Calculated properties

| Compound | Symmetry | System | Method | Remark | Result |
|---|---|---|---|---|---|
| α-aluminum oxide | R-3c, No. 167 | hydrogen-hafnium pair (Hᵢ–Hf_Al), ground-state structure at each charge state q | HSE | not checked against measurements | formation energy relative to the unstrained crystal at -1.5% hydrostatic volume strain, defect charge 0 311 meV; formation energy relative to the unstrained crystal at +1.5% hydrostatic volume strain, defect charge 0 -300 meV; change in defect formation energy at -2% biaxial strain in the (001) plane for charge state 0 884 meV; change in defect formation energy at +2% biaxial strain in the (001) plane for charge state 0 -841 meV; E_form(ε = -1%) − E_form(ε = 0), uniaxial σ ∥ [100], q = 0, lowest-energy orientation 151 meV; E_form(ε = +1%) − E_form(ε = 0), uniaxial σ ∥ [100], q = 0, lowest-energy orientation -151 meV |
| alpha-quartz silica | - | zirconium-hafnium pair (Zr_Si–Hf_Si), ground-state structure at each charge state q | HSE | the supercell may bias an open shell's anisotropy; depends on the cell's size; not checked against measurements | formation energy change ΔE_form at the VBM for defect charge +1 and a -1.5% hydrostatic change in cell volume 62 meV; formation energy change ΔE_form at the VBM for defect charge +1 and a +1.5% hydrostatic change in cell volume -50 meV; formation energy at -2% (001) biaxial strain relative to the unstrained crystal, charge state +1, Fermi level at the valence band maximum 177 meV; formation energy at +2% (001) biaxial strain relative to the unstrained crystal, charge state +1, Fermi level at the valence band maximum -124 meV; strain-induced shift in formation energy for the lowest-energy defect orientation, uniaxial stress along [100], -1% strain, q = +1, E_F = E_VBM 3 meV; strain-induced shift in formation energy for the lowest-energy defect orientation, uniaxial stress along [100], +1% strain, q = +1, E_F = E_VBM -54 meV |